First-principles data

formula & case & functional & remark & O 1s BE shift (initial state only) vs. mean O BE of the defect-free film [eV] & ΔE$_{B}$(O 1s, initial state) with respect to the same site in the defect-free cell [eV] \\
\hline
amorphous indium gallium zinc oxide with an atomic ratio of In:Ga:Zn = 5:1:3 & O atom (bonded to 2 In and 2 Zn; 3.79 Å from the defect) at an O vacancy (charge +2; the missing O was bonded to 1 Ga and 2 Zn; nearest metals Zn at 2.4 Å, Ga at 2.5 Å, Zn at 2.7 Å, Zn at 3.0 Å and Zn at 3.4 Å) & r2SCAN & not checked against measurements; a learned potential made the glass; includes a lasting rearrangement of the glass; without the cell's charged background, about 0.2 eV higher per unit of positive charge; with the core hole its sign may differ & -0.17 & 0.03 \\
a-InGaZnO$_{4}$ at a low density of 5.53 g/cm³ & O atom (bonded to 1 Ga and 3 Zn; 3.13 Å from the defect) at interstitial H (charge -1; as a hydroxyl; nearest metals Ga at 2.2 Å, Zn at 2.4 Å, In at 2.7 Å, Ga at 2.8 Å and Zn at 2.9 Å) & r2SCAN & not checked against measurements; a learned potential made the glass; metals trap two of the electrons, and in HSE06 such forms are almost never as stable as charge +1; includes a lasting rearrangement of the glass; without the cell's charged background, about 0.2 eV higher per unit of positive charge; with the core hole its sign may differ & -0.51 & -0.04 \\
amorphous oxide of In and Ga in the atomic ratio 1:5 & O atom (bonded to 3 Ga; 3.80 Å from the defect) at interstitial H (charge -1; as H on metal; nearest metals Ga at 1.7 Å, Ga at 1.8 Å, Ga at 2.3 Å, Ga at 2.8 Å and In at 3.3 Å) & r2SCAN & not checked against measurements; a learned potential made the glass; usually not the lowest form at this charge; without the cell's charged background, about 0.2 eV higher per unit of positive charge; with the core hole its sign may differ & 0.47 & -0.27 \\
amorphous indium gallium zinc oxide with an atomic ratio of In:Ga:Zn = 5:1:6 & O atom (bonded to 3 In and 1 Zn; 3.71 Å from the defect) at an O vacancy (charge +2; the missing O was bonded to 3 In; nearest metals In at 2.3 Å, In at 2.5 Å, In at 3.0 Å, In at 3.2 Å and In at 3.3 Å) & r2SCAN & not checked against measurements; a learned potential made the glass; includes a lasting rearrangement of the glass; without the cell's charged background, about 0.2 eV higher per unit of positive charge; with the core hole its sign may differ & 0.82 & 0.07 \\
amorphous-phase In$_{2}$O$_{3}$ & O atom (bonded to 3 In; 2.34 Å from the defect) at interstitial H (charge +1; as a hydroxyl; nearest metals In at 2.5 Å, In at 2.5 Å, In at 2.6 Å, In at 2.7 Å and In at 2.8 Å) & r2SCAN & not checked against measurements; a learned potential made the glass; without the cell's charged background, about 0.2 eV higher per unit of positive charge; with the core hole its sign may differ & -0.23 & 0.06 \\
amorphous indium gallium zinc oxide with an atomic ratio of In:Ga:Zn = 2:1:1 & O atom (bonded to 2 In and 1 Zn; 3.85 Å from the defect) at an O vacancy holding two H (charge +2; as one H on metal and a hydroxyl; the missing O was bonded to 2 In and 2 Zn; nearest metals Zn at 1.9 Å, In at 2.2 Å, In at 2.2 Å, Zn at 2.6 Å and Zn at 3.5 Å) & r2SCAN & not checked against measurements; a learned potential made the glass; without the cell's charged background, about 0.2 eV higher per unit of positive charge; with the core hole its sign may differ & 0.03 & 0.27 \\
amorphous oxide of In and Ga in the atomic ratio 3:1 & O atom (bonded to 2 In and 2 Ga; to 2 In and 1 Ga without the defect; 3.19 Å from the defect) at an O vacancy (charge 0; the missing O was bonded to 2 In and 1 Ga; nearest metals Ga at 1.6 Å, In at 2.0 Å, In at 2.6 Å, In at 2.9 Å and In at 3.7 Å) & r2SCAN & not checked against measurements; a learned potential made the glass; with the core hole its sign may differ & 0.28 & 0.04 \\
amorphous indium gallium zinc oxide with an atomic ratio of In:Ga:Zn = 10:1:1 & O atom (bonded to 4 In; 2.66 Å from the defect) (the higher in shift of 2 such) at an O vacancy holding one H (charge -1; as H on metal; the missing O was bonded to 4 In; nearest metals In at 1.7 Å, In at 1.9 Å, In at 2.2 Å, In at 3.1 Å and In at 3.7 Å) & r2SCAN & not checked against measurements; a learned potential made the glass; it may ionize in a larger cell; metals trap two of the electrons, and in HSE06 such forms are almost never as stable as charge +1; without the cell's charged background, about 0.2 eV higher per unit of positive charge; with the core hole its sign may differ & 0.34 & -0.18 \\
amorphous indium gallium zinc oxide with an atomic ratio of In:Ga:Zn = 4:2:3 & O atom (bonded to 1 In, 1 Ga and 2 Zn; 3.53 Å from the defect) at an O vacancy (charge 0; the missing O was bonded to 2 In and 2 Ga; nearest metals Ga at 1.5 Å, Ga at 1.9 Å, In at 2.4 Å, In at 2.5 Å and Zn at 3.5 Å) & r2SCAN & not checked against measurements; a learned potential made the glass; it may ionize in a larger cell; with the core hole its sign may differ & -0.09 & 0.04 \\
amorphous indium gallium zinc oxide with an atomic ratio of In:Ga:Zn = 3:1:2 & O atom (bonded to 2 In and 1 Ga; 3.48 Å from the defect) at an O vacancy holding one H (charge -1; as H on metal; the missing O was bonded to 2 In and 1 Ga; nearest metals Ga at 1.8 Å, In at 2.2 Å, In at 2.4 Å, Ga at 3.4 Å and Zn at 3.5 Å) & r2SCAN & not checked against measurements; a learned potential made the glass; it may ionize in a larger cell; metals trap two of the electrons, and in HSE06 such forms are almost never as stable as charge +1; without the cell's charged background, about 0.2 eV higher per unit of positive charge; with the core hole its sign may differ & -0.22 & -0.10 \\
amorphous oxide of Ga and Zn in the atomic ratio 5:1 & O atom (bonded to 2 Ga and 1 Zn; 2.48 Å from the defect) at interstitial H (charge -1; as a hydroxyl; nearest metals Ga at 2.3 Å, Ga at 2.4 Å, Ga at 2.4 Å, Ga at 2.9 Å and Ga at 3.0 Å) & r2SCAN & not checked against measurements; a learned potential made the glass; metals trap two of the electrons, and in HSE06 such forms are almost never as stable as charge +1; without the cell's charged background, about 0.2 eV higher per unit of positive charge; with the core hole its sign may differ & -0.49 & -0.42 \\
amorphous indium gallium zinc oxide with an atomic ratio of In:Ga:Zn = 1:1:2 & O atom (bonded to 1 In, 1 Ga and 1 Zn; 2.51 Å from the defect) at interstitial H (charge -1; as H on metal; nearest metals Zn at 1.7 Å, Ga at 1.7 Å, Zn at 2.9 Å, Zn at 3.0 Å and In at 3.3 Å) & r2SCAN & not checked against measurements; a learned potential made the glass; usually not the lowest form at this charge; includes a lasting rearrangement of the glass; without the cell's charged background, about 0.2 eV higher per unit of positive charge; with the core hole its sign may differ & -0.14 & -0.20 \\